DFT results

HSE06 on r²SCAN geometries gives heavily phosphorus-doped GaN (P63mc, 6.25% of the nitrogen replaced, 2.7×10²¹ dopant atoms/cm³) (periodic dopants in charge state q = 0, undoped lattice parameters from r2SCAN, w/o SOC) (remark: not checked against measurements) a number of free charge carriers in the host bands per impurity atom of 0.00, a calculated undoped host band gap of 3.199 eV and a calculated occupied–unoccupied gap of the doped cell on the sampled k-grid of 2.380 eV.